{"formula": "antifluorite K2OsBr6", "case": "substitutional S on the Br site (SBr), S doping level: 16.7%", "xc": "DFT-HSE06", "remark": "doubtful: a missing or small moment may come from starting with too little spin, or none", "M_tot per cell [μ_B]": 1.002, "largest single-site spin moment (m_max) [μ_B]": 0.501}